Simulation summary

compound	case	method	remark	shortest Ru-Ru bond distance [Å]	max. Ru-Ru bond distance [Å]	d(Ru–O_ads) [Å]
uncovered (0001) face of ruthenium	surface Ru atom (bonded to 9 Ru, and to O of the adsorbate; 0.1 Å above the adsorbate-free surface's top heavy atom) beside intact adsorbed N2O, at a coverage of 0.99/nm²	r2SCAN+rVV10	at best metastable, as a reacted form is lower	2.63	2.74	2.06